First-principles data

r2SCAN+SOC predicts that YSc$_{2}$In$_{3}$Se$_{6}$ in C2/m has an alloy formation enthalpy from the R-3m parent compounds ScInSe$_{2}$ and YInSe$_{2}$ of 5.194 meV/atom.